LiTl2RuCl6 (space group P-3m1) / r²SCAN+rVV10 / electric field gradient (EFG) V_zz at lithium nuclei: 0.033 ×10²¹ V/m² / η_Q(Li): 0.02 / modulus of the lithium nuclear quadrupole coupling e²Qq/h: 0.032 MHz / highest Li NQR frequency: 0.016 MHz / electric field gradient (EFG) V_zz at thallium nuclei: 2.29 ×10²¹ V/m² / η_Q(Tl): 0.89
CsPd2S3 (space group R-3m) / r²SCAN+rVV10 / V/N: 24.8 Å^3/atom